* WTeMoO$_9$ (P-3m1, trigonal), P-3m1 order with 100% unlike pairs: HSE06 computed energy gap 2.54 eV